We ran GAM on SrAu$_{3}$Ge (space group #129) and found that its density of states N(E) averaged over approximately E$_{F}$ ± 0.2 eV is 0.436 states/eV per atom.